Simulation summary

| Crystal | Theory | Remark | Calculated largest E_g near the Fermi energy [eV] |
|---|---|---|---|
| rokühnite (H4FeO2Cl2) | HSE | doubtful | 3.461 |